First-principles data

crystal  symmetry  system  theory  surface energy per unit area [J m⁻²]
rhombohedral Li2MgZnN2 (11-20)  R3m, rhombohedral  t_film = 3.5 Å  PBEsol  1.0
Ruddlesden–Popper NaLaTiO4 (1 0 0)  -  t_film = 5.6 Å  r²SCAN  1.1